Formula	Case	Functional	Remark	Reaction energy of the ligand's uptake [eV]
fluorinated (-111) facet of m-ZrO2 carrying 18.0 F per square nanometre	reaction Zr* + F* + CH3SH(g) → Zr(SCH3)* + HF(g) at a top Zr atom (originally bonded to 6 F; already out on the surface, 6.4 Å from its lattice site), in a rebuilt form of the surface, 1.33 nm² cell	ωB97M-V//r2SCAN+rVV10	not checked against measurements; the surface has many rebuilt forms, and lower ones may exist; the surface is metastable, as it has a lower form	0.79